First-principles data

AgVP2S6 (P1, triclinic) by r²SCAN+rVV10 -> theoretical energy gap 0.64 eV
LaMoO4 (C2/c, monoclinic) by r²SCAN+U -> heat of formation -2.87 eV atom⁻¹
Rb3SbSe3 (P213, cubic) by HSE06 -> theoretical minimum direct energy gap 3.17 eV
α-cristobalite SiO2 (P41212) by diffusion Monte Carlo on cohesion (with LDA's fixed nodes, against r²SCAN) -> DMC correction to the cohesive energy 0.04 eV atom⁻¹
CaMg2P2 (P-3m1, trigonal) by r²SCAN+rVV10 -> G-modulus 47 GPa, Young's modulus 112 GPa
jadeite (NaAlSi2O6) (C2/c, monoclinic) by r²SCAN -> ρ_calc 3.34 g/cm³, E_compound − E_competing phases -6 meV atom⁻¹, atomisation energy per atom 6.11 eV atom⁻¹; vs measured: density 3.4 g/cm³ (jadeite, specific gravity of mineral)
Y3Ni4As4 (Immm, orthorhombic) by r²SCAN -> average volume per atom 17.1 A^3/atom
CsYBeTe3 (Cmcm, orthorhombic) by r²SCAN+rVV10 -> total magnetic moment per atom 0.00 μB per atom
distorted infinite-layer CaFeO2 by r²SCAN+U -> theoretical energy gap 2.28 eV
Ca3BiP (Pm-3m, cubic) by AFQMC on the volume (with the RPA's size correction) -> auxiliary-field QMC bulk modulus B 42.2 GPa, volume from auxiliary-field quantum Monte Carlo 31.63 A^3/atom, relative change in cell volume on going from DFT to auxiliary-field QMC 1.2 %
Ba3MoO6 (P21/c) by r²SCAN -> incompressibility 103 GPa
Zn3MnS4 (P3m1, trigonal) by HSEsol -> ρ_calc 3.96 g/cm³, E_compound − E_competing phases 9 meV atom⁻¹
LiGaSnSe4 (I-4) by r²SCAN+rVV10 -> average volume per atom 25.9 A^3/atom
Ti3Fe2Be (P4/mmm) by r²SCAN -> G-modulus 109 GPa, Young's modulus 271 GPa
Ni2RhP (Cmcm), (131) surface, no spin by r²SCAN -> electron work function 4.84 eV
YHf2N3 (P-3m1) by r²SCAN -> heat of formation -1.94 eV atom⁻¹